First-principles data

| formula | symmetry | theory | result |
|---|---|---|---|
| tetragonal Cr2 La1 Na1 O8 | #119 | HSE06 | computed E_gap 3.70 eV |
| tetragonal Ge12 In1 Ni4 Yb7 | #83 | r2SCAN | Yb 5d electron count per atom (filled states) 2.0; occupied Yb 5d band center relative to the Fermi level -3.99 eV; Yb 4f electron count per atom (filled states) 13.7; occupied Yb 4f band center relative to the Fermi level -0.34 eV; Ni 3d electron count per atom (filled states) 8.9; occupied Ni 3d band center relative to the Fermi level -2.38 eV |
| triclinic O4 V2 Zn1 | #1 | r2SCAN+U | m_e* 17.00 m₀ |
| Ba4SrBi3O12 | C2/m | r2SCAN | Im ε_inter at ħω = 3 eV 1.5; Im ε_inter at ħω = 5 eV 1.1 |
| La4AgAu | P4/mcc | r2SCAN | shortest La–Au bond length 3.22 Å; shortest La–Ag bond length 3.28 Å |
| rhombohedral Al2 Ga1 Sc4 Zn1 | #166 | r2SCAN | free-carrier plasma frequency 3.55 eV; root-mean-square Fermi velocity 4.76 ×10⁵ m/s; product of resistivity and mean free path 20.4 ×10⁻¹⁶ Ω m²; minimum plasma energy ħω_p 3.41 eV; ħω_p (max) 3.62 eV; resistivity × MFP along the best axis 19.6 ×10⁻¹⁶ Ω m² |
| MoGeAs | C2/m | r2SCAN | Mo 4d electron count per atom (filled states) 5.4; occupied Mo 4d band center relative to the Fermi level -2.33 eV; Ge 4s electron count per atom (filled states) 1.4; occupied Ge 4s band center relative to the Fermi level -8.32 eV; Ge 4p electron count per atom (filled states) 2.6; occupied Ge 4p band center relative to the Fermi level -2.96 eV |
| rhombohedral Mo1 O12 Tl6 | #148 | r2SCAN | valence-band separation E_v1 − E_v2 0.00 eV |
| HfNI | R-3m | r2SCAN+rVV10 | Hf 5d electron count per atom (filled states) 2.1; normalized first moment of the occupied Hf 5d projected density of states about the VBM -3.83 eV; N 2p electron count per atom (filled states) 4.1; normalized first moment of the occupied N 2p projected density of states about the VBM -3.55 eV; I 5p electron count per atom (filled states) 5.2; normalized first moment of the occupied I 5p projected density of states about the VBM -2.69 eV |
| Rb4NpF10 | I4/m | r2SCAN+U | ΔE_f -3.06 eV atom⁻¹ |
| tetragonal As4 Pa1 U1 | #99 | r2SCAN | product of resistivity and electron mean free path along the least favourable axis 94.2 ×10⁻¹⁶ Ω m² |
| CsRbCdH4 | Cmcm | HSE06 | computed E_gap 4.17 eV |
| cubic Ag1 Au1 Sc1 Zn1 | #216 | r2SCAN | Sc 3d electron count per atom (filled states) 2.1; occupied Sc 3d band center relative to the Fermi level -2.35 eV; Ag 4d electron count per atom (filled states) 9.8; occupied Ag 4d band center relative to the Fermi level -5.38 eV; Au 5d electron count per atom (filled states) 9.6; occupied Au 5d band center relative to the Fermi level -5.10 eV |
| NaLaCoWO6 | P21 | r2SCAN+U | electron effective mass m_e* along the b direction 3.2 m₀; electron effective mass along [101̄] 6.7 m₀ |
| Pm(SeO3)Cl | Pnma | r2SCAN | shortest Se–O bond length 1.67 Å; shortest Pm–O bond length 2.29 Å; shortest Pm–Cl bond length 2.81 Å |
| Cu5Zn4Al | P4/mmm | r2SCAN | Im ε_inter at ħω = 0.5 eV 87; Im ε_inter at ħω = 0.75 eV 20; Im ε_inter at ħω = 1 eV 11; Im ε_inter at ħω = 1.25 eV 5.5; Im ε_inter at ħω = 1.5 eV 3.7; Im ε_inter at ħω = 2 eV 4.8 |
| CoPd3Au | Cm | r2SCAN | Co-projected spin moment magnitude from a calculation with spin-orbit coupling 2.30 Bohr magnetons; net μ_spin (SOC) 2.75 μB per formula unit |
| tetragonal Ca2 P2 Rh5 Zn1 | #127 | r2SCAN | ΔE_f -0.82 eV atom⁻¹ |
| monoclinic I2 Pb4 Te3 | #12 | r2SCAN+rVV10 | V_zz(I) 10.5 ×10²¹ V/m²; I-site field-gradient asymmetry parameter 0.33; absolute value of eQV_zz/h at the iodine nucleus 174 MHz; highest ν_NQR(I) 51.3 MHz |
| Sc6Ge2Te3S | C2/m | r2SCAN | absorption cross section per particle volume (C_abs/V) for a small sphere immersed in water, 400 to 700 nm 15 μm²/μm³; absorption cross section per particle volume (C_abs/V) for a small sphere immersed in water, 700 to 1350 nm 5.8 μm²/μm³ |
| rhombohedral calcium cyanamide | #166 | r2SCAN | C 2p electron count per atom (filled states) 1.9; normalized first moment of the occupied C 2p projected density of states about the VBM -4.67 eV; N 2p electron count per atom (filled states) 4.2; normalized first moment of the occupied N 2p projected density of states about the VBM -3.04 eV |
| tetragonal Co2 In2 Ir2 Mn1 Ti1 | #115 | r2SCAN | Ti-projected spin moment magnitude from a calculation with spin-orbit coupling 0.41 Bohr magnetons; Mn-projected spin moment magnitude from a calculation with spin-orbit coupling 3.66 Bohr magnetons; Co-projected spin moment magnitude from a calculation with spin-orbit coupling 1.42 Bohr magnetons; net μ_spin (SOC) 5.54 μB per formula unit |
| orthorhombic Nb3 Pd2 Rh3 | #47 | r2SCAN | product of resistivity and electron mean free path along the least favourable axis 17.3 ×10⁻¹⁶ Ω m² |
| hexagonal Ga6 Mg1 Zn6 | #191 | r2SCAN | ΔE_f 0.06 eV atom⁻¹ |